First-principles data

Q: What does GW (G0W0 from PBE) give for wurtzite zinc oxide (at 2.5 GPa)?
A: The calculated band gap is 1.9 eV.
As measured, ZnO (P63mc) at ambient pressure has a band gap of 3.2 eV (300 K).

Task: estimate the GGA-PBE result for θ-tantalum nitride (+2.25% uniaxial strain along [1-100], other dimensions held).
Answer: calculated band gap 0.0 eV
In experiments on unstrained TaN (ε, hexagonal B35), the band gap is 0 eV (a metal, no gap).